* the reaction SiCl4* → SiCl3* + Cl* on Ni/Si-terminated NiSi(111): optB88-vdW//rev-vdW-DF2 (remark: not checked against measurements) reaction energy (each species adsorbed separately) -1.53 eV
* Ir(111) slab, initially bare, with N surface coverage of 3.9 atoms per square nanometre, 0.76 nm² cell: r²SCAN+rVV10 number of broken back bonds in the cell 0.0
* Au$_2$Sc (I4/mmm), r2SCAN structure: r²SCAN + Boltzmann transport with a constant relaxation time (remark: this method missed its lab check on Hall coefficients for a constant mean free path; the mean Hall coefficient's sign depends on the scattering that is assumed) ordinary weak-field Hall coefficient at 295 K (negative if electron-like) (field along a) -3.50 ×10⁻¹⁰ m³/C, ordinary weak-field Hall coefficient at 295 K (negative if electron-like) (field along c) 1.55 ×10⁻¹⁰ m³/C, ordinary weak-field Hall coefficient at 295 K (negative if electron-like) (averaged over directions) -1.82 ×10⁻¹⁰ m³/C
* pseudomorphic Al$_{0.25}$Ga$_{0.75}$N/GaN(0001), Ga atom (bonded to 1 H at 1.84 Å and 4 N at 1.98 to 2.04 Å; bonded to the added H; 4.2 Å into the Al0.25Ga0.75N from the interface at the Ga face (0001) of GaN) (the higher in binding energy of 2 such) at interstitial H (charge -1; 4.8 Å into the Al0.25Ga0.75N from the interface at the Ga face (0001) of GaN) in a stack: r²SCAN ΔSCF on HSE06 geometries (remark: atoms' shifts narrowly missed their lab check; one small model of the interface; the alloy is an ordered stand-in; includes this model's interface dipole) core-level Ga 2p binding-energy shift (relative to the mean line inside the GaN without the defect) -0.58 eV
* the gas-phase insertion IrCl(CO)3 + SiCl2 → Ir(SiCl3)(CO)3: ωB97X-D3(BJ) Ir-Cl distance (broken bond, in the product) 3.68 Å, Ir-Cl Mayer bond order (broken bond, in the product) 0.02, Ir-Si distance (new bond in the product) 2.40 Å, Ir-Si Mayer bond order (new bond in the product) 0.79, Si-Cl distance (new bond in the product) 2.06 Å, Si-Cl Mayer bond order (new bond in the product) 1.16
* first transition state in the aqueous cleavage of the Si-O bond of Si(OH)2(O⁻)-OSiH3 (a cluster model of SiO2 in an alkali) by HF2⁻, 3 further explicit waters, etchant at 1 mol/L, associative path; at this point: Si-F forms: B3LYP-D4/C-PCM (remark: continuum solvation is poor at so high a charge) Si-O distance (bond to the leaving group) 1.672 Å, magnitude of the imaginary frequency 169 cm-1, Si-F distance (forming bond) 2.209 Å, angle between the forming bond and the bond to the leaving group 176 degrees
* Rh⁻ formation from gaseous Rh(C$_2$H$_4$) by electron attachment with loss of neutral C$_2$H$_4$: r²SCAN-D4//ωB97X-D3(BJ) (remark: not checked against measurements; an atom's spin-orbit lowering may be too small) thermochemical threshold energy at 0 K 0.90 eV
* (001) CuCl$_2$ surface, reaction Cu(OCH3)* + Cl* + CH3OH(g) → Cu(OCH3)2* + HCl(g) at a top Cu atom (originally bonded to 4 Cl), 1.67 nm² cell: rev-vdW-DF2//r²SCAN+rVV10 (remark: not checked against measurements; a lower magnetic state may exist; a state may be metastable; its electronic state is in doubt) reaction energy of the ligand's uptake 0.46 eV